Computed values

[r²SCAN] RaSrPdO2F2 (I4mm): cell volume per atom = 16.7 Å^3/atom